Computed values

With r2SCAN+D3(BJ), we obtain for a Ga substitutional on Zr (Ga_{Zr}) in hafnium zirconium vanadium sulfide (Hf2Zr2VS10) in #12 (1 of 4 replaced) a lattice parameter a of 22.02 Å, a length of lattice vector b of 3.590 Å, a c-axis lattice parameter of 8.566 Å, a mean distance between the dopant and its 6 nearest neighbours of 2.634 Å and an atomic volume change ΔΩ/Ω0 of 0.784 %. With HSE06, we obtain for the (001) surface of Mg4VO5 in I4/m (4.2 Å film) (remark: not the ground state) a mean nearest-neighbour (NN) spacing of 2.083 Å, a slab thickness between the outermost nuclei of 2.161 Å and a shortest interatomic distance of 2.073 Å.